## 1T-vanadium(IV) sulfide, at 6 GPa
HSE06+D3(BJ) results
calculated band gap Eg: 0.00 eV

## AuInS2 [P42/m], +1% biaxial strain in the (001) plane
DFT (PBEsol) results
remark: doubtful: it relaxed to a cell whose proportions differ from the given one's by over 8%
average volume per atom: 29.4 Å^3/atom

## KMnF3 [I4/mcm], +3% uniaxial strain along [001]
r2SCAN meta-GGA results
remark: not the ground state
magnetic moment per atom: 1.00 μ_B/atom

## PtNi3Al4 [Im-3m]
DFT-LDA results
average DOS within approximately ±0.2 eV of the Fermi level: 0.381 states/eV per atom

## FeCoAs [P4/nmm]
r2SCAN+SOC results
average DOS within approximately ±0.2 eV of the Fermi level: 0.740 states/eV per atom
largest atomic spin magnetic moment: 2.662 μB
largest single-atom μ_orb (magnitude): 0.055 μB

## W₅Ta₄Hf [P4/mmm], +2.4% shear strain between [100] and [001]
WC results
average DOS within approximately ±0.2 eV of the Fermi level: 0.891 states/eV per atom

## Pd₅Si [P-62m]
PBEsol+DMFT results
max. long-lived d moment (PM state): 0.027 μB
highest instantaneous on-site magnetic moment of the d electrons: 0.702 μB
QP mass enhancement: 1.061

## ordered Si₀.₇₅Ge₀.₂₅C [Cm], Cm order with 33% unlike pairs
WC results
remark: doubtful: it includes the strain energy of another functional's geometry
enthalpy of formation: -0.09 eV/atom

## AlTaHf [P6₃/mmc], on the lattice of TiTaAl
r2SCAN meta-GGA results
mean distance to the closest neighbouring atom: 2.675 angstrom
average Hf-site bond length (11 nearest neighbors): 2.843 angstrom

## monoclinic Pt₃Si
HSE06 hybrid DFT results
average DOS within approximately ±0.2 eV of the Fermi level: 0.137 states/eV per atom

## ordered Sr₂Mg₀.₅Zn₀.₅Sb₂ [Cm], +1.5% biaxial strain in the (001) plane, other dimensions held
DFT (PBEsol) results
average electron effective mass: 0.29 m_0

## CrSbBi [C2/m]
optB88-vdW results
remark: doubtful: it includes the strain energy of another functional's geometry
enthalpy of formation: 0.26 eV/atom

## In₂CuAgS₄ [Ama2]
DFT-LDA results
remark: doubtful: it includes the strain energy of another functional's geometry
E − E(I-42m ordering): 30.13 meV atom⁻¹

## Ta₃WTe₈ [P-6m2]
DFT-LDA results
remark: doubtful: it includes the strain energy of another functional's geometry
enthalpy of formation: -0.26 eV/atom

## C₂H₆Hg [P2₁/c], +2.25% shear strain between [001] and [010]
HSE06+D3 results
average electron effective mass: 0.96 m_0

## NiRb₂Cl₅ [I4mm]
HISS results
remark: without LO-TO splitting
highest optical phonon frequency at Γ: 380 cm-1

## ordered LuTe₀.₅S₀.₅ [R-3m]
r2SCAN meta-GGA results
enthalpy of formation: -1.71 eV/atom

## AgCaTeF [P4/nmm]
HSE06 hybrid DFT results
average electron effective mass: 0.24 m_0

## Ba3As2S8 [P-3m1], -1.5% biaxial strain in the (0001) plane
HSE06 hybrid DFT results
average electron effective mass: 0.39 m_0

## K2O [R-3m]
MACE-MPA-0+D3(BJ) (machine-learned potential) results
remark: without LO-TO splitting
highest optical phonon frequency at Γ: 291 cm-1

## dimagnesium silicate (Mg₂SiO₄) [P-3m1], -2.25% uniaxial strain along [1-100]
HSE12s results
calculated minimum vertical band gap: 7.133 eV
median energy of optical excitations: 14.90 eV
observed: unstrained Mg2SiO4 (forsterite, Pnma): band gap = 8.7 eV (300 K, normal-incidence specular reflectance)

## lutetium sesquisulfide (Lu₂S₃) [Pnma], +2% uniaxial strain along [001]
r2SCAN meta-GGA results
maximum distance from S to its first-shell neighbors: 2.808 angstrom
mean transverse strain ε_trans: -0.586 %

## CuPt₃Cr₂ [P4/mmm]
PET-OMat-S (machine-learned potential) results
c44: 113.8 GPa
VRH Poisson's ratio: 0.284
speed of sound (longitudinal, polycrystalline): 4.674 km/s
speed of sound (shear waves, polycrystal): 2.567 km/s
Debye temperature derived from elastic moduli: 356.7 K

## ordered Cd₀.₂Hg₀.₂Zn₀.₆S [R3m]
r2SCAN meta-GGA results
directionally averaged hole effective mass (harmonic mean): 0.437 m_0

## WFe2Ni [P4/mmm]
DFT (PBEsol) results
remark: doubtful
magneto-crystalline anisotropy energy per atom (positive values indicate an easy axis): 0.090 meV atom⁻¹

## ordered MgGe₀.₅Si₀.₅O₃ [Cc], -1.2% uniaxial strain along [001]
rigid-ion Morse (force field) results
remark: doubtful: this method may have relaxed the cell to another structure than the given one
average volume per atom: 11.5 Å^3/atom

## ordered Mg₀.₅Zn₀.₃₇₅Cd₀.₁₂₅Se [C2]
HSE06 hybrid DFT results
average volume per atom: 25.4 Å^3/atom

## CaBeO₂ [I-42d], +1.5% biaxial strain in the (001) plane
DFT-LDA results
optical absorption threshold at 10 per micron: 5.627 eV
optical reflectance for 589 nm light: 10.95 %
RI at 589 nm: 1.989
extinction coefficient k at 589 nm: 0.000
RI at 193 nm: 2.551
extinction coefficient k at 193 nm: 0.673

## Sr2AuZn [P21/m]
r2SCAN-L results
average DOS within approximately ±0.2 eV of the Fermi level: 0.723 states/eV per atom

## ZnAu₃La₄ [Pmm2]
r2SCAN meta-GGA results
Debye temperature derived from elastic moduli: 140.7 K

## HfZr2S2Te3Se [P1]
rVV10 results
average volume per atom: 27.9 Å^3/atom

## manganese(II) pyrovanadate (Mn₂V₂O₇) [C2/c]
DFT (PBEsol) results
remark: doubtful
directionally averaged hole effective mass (harmonic mean): 0.581 m_0